Simulation summary

Gd3O4 (space group I4/mmm, no. 139) | r²SCAN | magnetic moment 0.00 μ_B/atom
LiCoBr2F (space group C2/m, no. 12) | r2SCAN+U (remark: the magnetic order is undecided) | magnetic moment 0.07 μ_B/atom
BaY3InSi2 (space group Pnma, no. 62) | r²SCAN (remark: the magnetic order is undecided) | magnetic moment 0.13 μ_B/atom
Ti6GaC (space group R-3) | r²SCAN (remark: the magnetic order is undecided) | site magnetic moment (max.) 0.09 μ_B | net magnetization 0.10 T | magnitude of the spin polarisation of the Fermi-level density of states 8 % | energy by which FM order is favored over the best competing order 3 meV per magnetic atom
Mn3Ir (space group I4/mmm, no. 139), (001)-oriented surface | r²SCAN | surface energy σ 2.07 J m-2
InAl2As3 (space group Imm2, no. 44) | r²SCAN | bulk modulus K 69 GPa
NiMo2O4 (space group Cc, no. 9) | r2SCAN+U | ρ 6.28 g cm⁻³ | E_hull (compound itself excluded from the hull) 104 meV per atom
SmScS3 (space group Cmcm, no. 63) | r2SCAN+rVV10 | ρ 4.61 g cm⁻³
Mn(N2H4)(SO4) (space group Pccn, no. 56) | HSE | calculated minimum direct band gap 5.38 eV
Al7Te10 (space group R32, no. 155), (11-20)-oriented surface | r2SCAN+rVV10 | surface energy σ 0.30 J m-2
Mg11Ni2Mn7Ge10O40 (space group R-3m) | r2SCAN+U | volume per atom 10.4 Å³ per atom
CaZr3P4 (space group R-3m, no. 166) | HSE | calculated E_g 0.00 eV
Ni2GeS4 (space group Pnma, no. 62) | r2SCAN+rVV10 | ρ 4.38 g cm⁻³ | atomisation energy per atom 4.22 eV atom⁻¹
Ra2BaIrO6 (space group P-1, no. 2) | r²SCAN (remark: the magnetic order is undecided) | magnetic moment 0.06 μ_B/atom
Mn3Fe9O16 (space group P21/m) | r2SCAN+U | shear modulus 65 GPa | Young modulus 172 GPa
V3Mn2C2 (space group I4/mmm) | r²SCAN | shear modulus 125 GPa | Young modulus 301 GPa